Formula	Symmetry	System	Functional	Result
PdLaMg2	Cmcm	-	GGA-PBEsol	formation energy from the elements -0.5 eV/atom
Nb2FeO6	C2/m	(010) face, 7.5 Å thin film	GGA-PBEsol	maximum spin magnetic moment on a single atom 3.443 μB
Cu8AgPt3	Pmmm	point defect Fe_Pt (next to 12 Cu), substituted fraction x = 1/12	r²SCAN	ΔE_sub 1.3 eV
Al3In3Y2N8	P-4	neutral point defect V_Al (site 1 of 2), supercell size: 32 atoms	r²SCAN	average outward movement of the atoms coordinating the defect site 0.292 angstrom; maximum change in position of a host atom 0.351 angstrom